DFT results

## (10-10)-oriented La3CuSnSe7 surface (P63), terminated by half a layer of Cu, with Se beneath, from the bulk band edges
HSE06 results
CBM depth below vacuum: 3.5 eV

## TiRh4Zn2Al (P4/mmm)
r2SCAN results
average volume per atom: 14 Å³/atom